r2SCAN+SOC run on titanium gallium nitride (Ti3Ga2N) (P4_132, No. 213), neutral point defect V_Ti, 24 atoms/cell finished: D(E) averaged from about 0.4 eV below to about 0.4 eV above E_F = 0.611 states/eV per atom
DFT-PBEsol run on thallium cadmium chromium chloride (TlCdCrCl6) (P312, No. 149), neutral point defect Cl_i, 27 atoms/cell finished: M_tot per cell = 8 μ_B, largest on-site spin moment = 2.477 μ_B
HSEsol run on Ru2Rh3Pt4 intermetallic (C2/m, No. 12) finished: D(E) averaged from about 0.2 eV below to about 0.2 eV above E_F = 0.870 states/eV per atom
DFT-PBEsol run on La4Pt3Ni intermetallic (Pmm2, No. 25), point defect Pd_Ni, sublattice concentration 1/4 finished: substitution energy = -1.0 eV